Computed values

| Formula | System | Functional | Remark | Molecular adsorption energy (negative if bound) [eV] |
|---|---|---|---|---|
| bare TiN(100) surface | pivalic acid adsorbed, in-plane cell area 1.16 nm² | RPBE//r2SCAN+rVV10 | not checked against measurements | -0.17 |
| AlN(0001), with NH2 on three in four of the top Al atoms and NH3 on the rest, carrying the product of N-H* + MoOCl4 → N-MoOCl3* + HCl | H2 adsorbed, 1.00 nm² cell | optB88-vdW//r2SCAN+rVV10 | not checked against measurements; the polar slab has an unscreened field; the precursor's own reaction is doubtful; the reference surface relaxed to a lower form | -0.09 |
| amorphous SiO₂ surface bearing 4.1 OH groups per nm² | MoOCl4 adsorbed on a full inhibitor layer of trimethoxy(propyl)silane (bound by Si(nPr)(OMe)3 + H* → SiC5H13O2* + CH4O; 2.8 per nm²), less one molecule per cell,, in-plane cell area 1.45 nm² | r2SCAN+rVV10 | not checked against measurements; one patch of a glass that a learned potential made; the slab has a lower form | -1.05 |
| amorphous Al₂O₃ surface bearing 7.2 OH groups per nm² | Mo(C6H6)2 adsorbed on a full inhibitor layer of bis(dimethylamino)dimethylsilane (bound by SiMe2(NMe2)2 + H* → SiC4H12N* + C2H7N; 1.8 per nm²), less one molecule per cell,, in-plane cell area 1.11 nm² | rev-vdW-DF2//r2SCAN+rVV10 | not checked against measurements; a structure isn't fully relaxed; one patch of a glass that a learned potential made; the slab has a lower form | -0.91 |
| amorphous TiO₂ surface bearing 4.1 OH groups per nm² | tricarbonyl(trimethylenemethane)ruthenium adsorbed on a full inhibitor layer of aniline (bound by aniline + OH* → C6H6N* + H2O; 2.7 per nm²), less one molecule per cell,, in-plane cell area 1.46 nm² | optB88-vdW//r2SCAN+rVV10 | not checked against measurements; one patch of a glass that a learned potential made | -0.91 |
| bare amorphous HfO2 | (dimethylamino)trimethylsilane adsorbed, 1.19 nm² cell | rev-vdW-DF2//r2SCAN+rVV10 | this method missed its lab check on desorption; one patch of a glass that a learned potential made | -1.54 |
| clean Ru(0001) | tetrakis(tert-butoxo)hafnium adsorbed on a full inhibitor layer of (dimethylamino)trimethylsilane (bound by SiMe3(NMe2) → SiC5H14N* + ½ H2; 1.9 per nm²), in-plane cell area 1.57 nm² | rev-vdW-DF2//r2SCAN+rVV10 | not checked against measurements | -0.12 |
| bare Mo(110) | MoO2Cl2 adsorbed on a full inhibitor layer of benzenethiol (bound by PhSH → C6H5* + S* + ½ H2; 2.0 per nm²), less one molecule per cell,, 1.54 nm² cell | r2SCAN+rVV10 | not checked against measurements | -5.34 |
| β-Si3N4(0001) with 6.0 OH and 6.0 NH per nm² | MoOF4 adsorbed, 1.50 nm² cell | ωB97M-V//r2SCAN+rVV10 | not checked against measurements; includes a surface proton's move; the slab has a lower form | -1.17 |
| clean W(110) | MoOCl4 adsorbed on a full inhibitor layer of acetylacetone (enol) (bound by Hacac → C5H7O2* + ½ H2; 2.7 per nm²), in-plane cell area 1.48 nm² | r2SCAN+rVV10 | not checked against measurements; the adsorbed precursor is ionized, so this holds only at about one per cell | -1.81 |
| amorphous WO3 with 4.1 OH per nm² (a model of tungsten's native oxide) | tris(acetylacetonato)ruthenium adsorbed, 1.46 nm² cell | rev-vdW-DF2//r2SCAN+rVV10 | not checked against measurements; one patch of a glass that a learned potential made | -1.32 |
| clean Cu(111) | tetrakis(tert-butoxo)hafnium adsorbed on a full inhibitor layer of 3-hexyne (bound by hexyne → C6H9* + ½ H2; 2.7 per nm²), in-plane cell area 1.48 nm² | r2SCAN+rVV10 | not checked against measurements; the inhibitors move aside, over an unknown barrier | -1.05 |
| Cu₂O(100) with 5.6 bridging OH per 100 Å² (model for the native oxide on copper) | bis(ethylcyclopentadienyl)ruthenium adsorbed on a full inhibitor layer of butylphosphonic acid (bound by BuPO3H2 + OH* → PC4H10O3* + H2O; 5.6 per nm²), in-plane cell area 1.43 nm² | rev-vdW-DF2//r2SCAN+rVV10 | not checked against measurements; crowded by its periodic images | -0.46 |
| a-MoO₃ with 4.1 OH/nm² (Mo native oxide model) | HfCl4 adsorbed on a full inhibitor layer of acetylacetone (enol) (bound by Hacac + OH* → C5H7O2* + H2O; 4.1 per nm²), less one molecule per cell,, in-plane cell area 1.46 nm² | optB88-vdW//r2SCAN+rVV10 | not checked against measurements; a better pose may have been missed; one patch of a glass that a learned potential made; the inhibitor has turned some surface atoms into loose molecules, and may etch; the reference layer relaxed to a lower form | -1.09 |
| Si(100)-(2×1), with one H on each dimer atom | Si2Cl6 adsorbed, 1.18 nm² cell | r2SCAN+rVV10 | not checked against measurements | -0.46 |
| amorphous Si₂N₂O surface model with NH₂, OH and NH groups at respective areal densities of 1.7, 3.4 and 3.4 nm⁻² | SnCl4 adsorbed, in-plane cell area 1.18 nm² | ωB97M-V//r2SCAN+rVV10 | not checked against measurements; one patch of a glass that a learned potential made; the slab has a lower form | -1.32 |
| amorphous Ta2O5 with 4.7 OH per nm² | MoO2Cl2 adsorbed on a full inhibitor layer of butylphosphonic acid (bound by BuPO3H2 + OH* → PC4H10O3* + H2O; 4.7 per nm²), less one molecule per cell,, 1.27 nm² cell | r2SCAN+rVV10 | not checked against measurements; one patch of a glass that a learned potential made; the reference layer relaxed to a lower form; the slab has a lower form | -1.22 |
| hydroxylated monoclinic ZrO2(-111), with 4.5 bridging OH per nm² | H2O adsorbed on a full inhibitor layer of 3-hexyne (bound by hexyne + H* → C6H11*; 3.0 per nm²), 1.33 nm² cell | r2SCAN+rVV10 | this method missed its lab check on layers' densities and losses | -1.25 |